First-principles data

At the PBE level, a (100) film of TaZrN (about 8 Å thick, with Nb for the outermost Zr) shows a density of states within about 0.2 eV of the Fermi energy of 0.770 states/eV per atom.

According to PBEsol, CuAu2 (space group P-3m1) has a density of states within about 0.2 eV of the Fermi energy of 0.283 states/eV per atom and a Fermi velocity averaged over the Fermi surface of 11.47 10⁵ m/s.